First-principles data

Within HSE06, Ta on Hf's site next to Y on Hf's site in HfZrO4 [Pc] (polar orthorhombic phase, Hf and Zr in alternate (001) planes, charge +1, spin 1/2, about C1 symmetry, nucleus: O with 2 Hf at 2.06 to 2.11 Å and 1 Zr at 2.18 Å, 2.71 Å from the atom with the most spin) (remark: a lower, rearranged state exists) is found to have a ¹⁷O A-tensor eigenvalue of smallest magnitude of 0.84 MHz, a ¹⁷O principal hyperfine coupling constant (middle by magnitude) of 1.05 MHz, a ¹⁷O principal hyperfine coupling constant (largest in magnitude) of -21.1 MHz and a core-polarisation term of the isotropic ¹⁷O HFCC of 6.15 MHz. Within HSE06 on r2SCAN+rVV10 geometries, polar orthorhombic Hf0.5Zr0.5O2 with Sn substituting for 6.25% of the cations ((111) layer under equibiaxial strain of +2%, one Hf15Zr15Sn2O64 special quasi-random cell, domain-wall-free switching through Pbcm with oxygen displaced across the cation layers) is found to have a calculated Eg (at the transition state) of 5.19 eV. Within ωB97M-V/SMD//B3LYP-D4, Si-Si scission by HF(aq) (Si model cluster: Si(SiH3)(OH)2-SiH3) (no added explicit waters, c(etchant) = 1 mol dm⁻³, adduct-free direct pathway) (remark: this method missed its lab check) is found to have a ΔE_elec of the reactant complex vs. separated reactants of -29.0 kJ mol⁻¹, an electronic energy of the transition state relative to the separated reactants (Si-F forms, Si-Si breaks and H transfer) of 123.0 kJ/mol and a ΔE_elec of the product complex vs. separated reactants of -168.1 kJ mol⁻¹. Within HSE06-D3(BJ)//r2SCAN+rVV10, the etch step *Al + *NH2 + HBr(g) → *Al-Br + NH3(g) (HBr turning NH2 into NH3; once the site has reacted with 1 HBr) on (OH + H)/AlN(10-10) (1 OH per top Al site, 1 H per top N site) (supercell cross-section 0.93 nm²) (remark: not checked against measurements; other bonds change too; the surface is metastable, as it has a lower form) is found to have a reaction energy from separated reactants to separated products at the most favorable site found of 0.14 eV.